Simulation summary

Q: What does DFT-PBE give for Ge2Sb2Se5 (space group Cm)?
A: The crystallographic density D_x is 5.353 g/cm³, the mean nearest-neighbor separation is 2.657 Å, the a is 12.89 Å, the unit cell dimension b is 5.737 Å, the c lattice constant is 9.069 Å and the β (conventional cell) is 133.5 degrees.

Q: What does optB88-vdW give for PbGeCO (space group P3m1)?
A: The E_form is -0.1 eV atom⁻¹.